Computed values

[r2SCAN with semicore states] InGaZnO4 (amorphous), O atom (bonded to 2 In, 1 Ga and 1 Zn at 1.98 to 2.25 Å), sample 4, generated by quenching, no defect introduced (remark: such values missed their lab check; a learned potential made the glass; the sign means little, as η is near 1): ¹⁷O C_Q = 0.79 MHz